Calculated properties

## clean Ru(0001), reaction Ru(tmm)(CO)3 → Ru(tmm)(CO)3* (between the inhibitors; Ru(tmm)(CO)3 = tricarbonyl(trimethylenemethane)ruthenium) at a full inhibitor layer of isopropanol (bound by iPrOH → C3H7O* + ½ H2; 3.8 per nm²), 1.57 nm² periodic slab model
r²SCAN+rVV10 results
remark: not checked against measurements; the top may be a constrained point on the way into the layer
transition-state energy relative to the separated reactants: 0.53 eV
barrier height measured from the adsorbed state: 1.03 eV

## amorphous Al2O3 at a coverage of 7.2 OH/nm² after conversion of one O-H* site to O-Ru(EtCp)* by Ru(EtCp)₂ with release of EtCpH, reaction Ru(EtCp)* + H2 → RuH* + EtCpH, 1.11 nm² periodic slab model
optB88-vdW//r²SCAN+rVV10 results
remark: not checked against measurements; a lower path may exist; a structure isn't fully relaxed; one patch of a glass that a learned potential made; the reference surface relaxed to a lower form; the slab has a lower form
transition-state energy relative to the separated reactants: 1.08 eV

## amorphous SiO2 with 4.1 OH/nm², reaction O-H* + MoCl5 → O-MoCl4* + HCl at a full inhibitor layer of butyl(dimethylamino)dimethylsilane (bound by SiMe2(nBu)(NMe2) + H* → SiC6H15* + C2H7N; 2.1 per nm²), less one molecule per cell,, 1.45 nm² periodic slab model
HSE06-D3(BJ)//r²SCAN+rVV10 results
remark: not checked against measurements; one patch of a glass that a learned potential made; the slab has a lower form
transition-state energy relative to the separated reactants: -0.08 eV
barrier height measured from the adsorbed state: 0.79 eV
shift of the transition-state energy by the inhibitor, inhibited less uninhibited surface, each at its best site: 0.43 eV
energy change of reaction from isolated reactants to adsorbed products: -0.81 eV
ΔE, separated reactants → separated products: -0.45 eV

## clean W(110), reaction Mo(C6H6)2 → C12H11Mo* + H* (by C-H scission) at a full inhibitor layer of bis(dimethylamino)dimethylsilane (bound by SiMe2(NMe2)2 → SiC4H12N* + C2H6N*; 1.3 per nm²), less one molecule per cell,, 1.48 nm² periodic slab model
r²SCAN+rVV10 results
remark: not checked against measurements; a structure isn't fully relaxed
transition-state energy relative to the separated reactants: -3.81 eV
shift of the transition-state energy by the inhibitor, inhibited less uninhibited surface, each at its best site: 0.04 eV
energy change of reaction from isolated reactants to adsorbed products: -4.50 eV

## NH2/NH-terminated amorphous Si3N4 (4.3 NH2/nm², 4.3 NH/nm²), reaction [C5H7O2]* + RuO4 → [C5H7O2]O2RuO2* at a full inhibitor layer of acetylacetone (enol) (bound by Hacac + NH2* → C5H7O2* + NH3; 3.4 per nm²), 1.16 nm² periodic slab model
optB88-vdW//r²SCAN+rVV10 results
remark: not checked against measurements; its edge-sharing tetrahedra may be unusually reactive; one patch of a glass that a learned potential made; the slab has a lower form
transition-state energy relative to the separated reactants: -0.36 eV
barrier height measured from the adsorbed state: 0.20 eV
energy change of reaction from isolated reactants to adsorbed products: -1.60 eV

## amorphous HfO2 with 6.7 OH per nm², reaction O-H* + HfCp(NMe2)3 → O-Hf(C5H5)(NMe2)2* + HNMe2 (HfCp(NMe2)3 = (cyclopentadienyl)tris(dimethylamido)hafnium) at a full inhibitor layer of butyltrihydroxysilane (bound by Si(nBu)(OH)3 + OH* → SiC4H11O3* + H2O; 4.2 per nm²), less one molecule per cell,, 1.19 nm² cell
HSE06-D3(BJ)//r²SCAN+rVV10 results
remark: not checked against measurements; a lower path may exist; from a constrained structure, not a true saddle; one patch of a glass that a learned potential made; the reference layer relaxed to a lower form
transition-state energy relative to the separated reactants: 3.83 eV
barrier height measured from the adsorbed state: 4.74 eV
shift of the transition-state energy by the inhibitor, inhibited less uninhibited surface, each at its best site: 5.58 eV

## bare TiN(100) slab, reaction ethanedithiol → C2H5S2* + H* (by S-H scission, with the H going to the surface's N; ethanedithiol = 1,2-ethanedithiol), 1.16 nm² periodic slab model
rev-vdW-DF2//r²SCAN+rVV10 results
remark: r2SCAN+rVV10 missed its lab check on barriers
transition-state energy relative to the separated reactants: -0.91 eV